[RPBE//rev-vdW-DF2] Ta(N(CH3)2)(NH) adsorbed on N-terminated ε-TaN(10-11) (remark: the same calculation in rev-vdW-DF2 missed its lab check): formation energy (against Ta(s), CH4(g), NH3(g) and H2(g)) = 1.02 eV